Within r²SCAN, a neutral H interstitial in Ti5CrC2N4 [P1] (24-atom cell) is found to have a maximum host-atom displacement of 0.128 Å.

Neutral interstitial Ar in RaThN₂ [P6₃/mmc, no. 194] (32 atoms per supercell) was studied in r²SCAN, where its maximum host-atom displacement equals 0.374 Å.

Within r²SCAN, neutral interstitial B in LiNiH₃ [Pm3̄m, no. 221] (40 atoms per supercell) is found to have a maximum host-atom displacement of 1.211 Å.

Neutral interstitial O in MoPd₂ [I4/mmm, no. 139] (27 atoms per supercell) was studied in r²SCAN, where its maximum host-atom displacement equals 0.217 Å.

Within r²SCAN, neutral interstitial S in MgSnS₂ [Pmmm, no. 47] (24 atoms per supercell) is found to have a maximum host-atom displacement of 0.616 Å.

Within GGA-PBEsol, a neutral Se interstitial in Hg6ZnSe3Te4 [Cm] (42-atom cell) is found to have a maximum host-atom displacement of 1.066 Å.

Within r²SCAN, the neutral Cs vacancy (15-fold site) in Cs₂SbSnH [P1̄, no. 2] (30 atoms per supercell) is found to have a maximum host-atom displacement of 0.202 Å.

Neutral interstitial B in AuNiSb [F4̄3m, no. 216] (24 atoms per supercell) was studied in r²SCAN, where its maximum host-atom displacement equals 0.727 Å.

Neutral interstitial Al in Al₇P₅As₂ [R3m, no. 160] (56 atoms per supercell) was studied in r²SCAN, where its maximum host-atom displacement equals 0.111 Å.

Within r²SCAN, neutral interstitial C in CoPtNi₃Al₃ [Pm, no. 6] (24 atoms per supercell) is found to have a maximum host-atom displacement of 0.373 Å.

Neutral interstitial Zr in MgZr₆N [P1̄, no. 2] (24 atoms per supercell) was studied in r²SCAN, where its maximum host-atom displacement equals 1.218 Å.

Neutral interstitial Sb in Al₃AsSb₂ [P6₃mc, no. 186] (48 atoms per supercell) was studied in r²SCAN, where its maximum host-atom displacement equals 1.662 Å.